RPBE run on Si at the Σ7 [0001] symmetric tilt grain boundary with (21-30) boundary plane in hcp Ru, 1.64 solute atoms per nm² (remark: the same calculation in r2SCAN missed its lab check) finished: segregation energy at the most stable site, relative to the most stable site in bulk Ru (negative = bound) = -1.31 eV